Mo6C5 [C2/m, No. 12], +1.6% isotropic strain within the (001) plane by LAK -> density of states within about 0.4 eV of the Fermi level 0.576 states/eV per atom, energy relative to the unstrained cell 5.410 meV/atom, mean in-plane stress, positive in tension 4.620 GPa
TaCu [Pm-3m, No. 221], starting from the CsCl-type structure by DFT (r2SCAN) -> density 13.63 g/cm³, mean distance to the nearest neighbour 2.685 Å, lattice constant a 3.100 Å, shortest distance from Cu to another atom 2.685 Å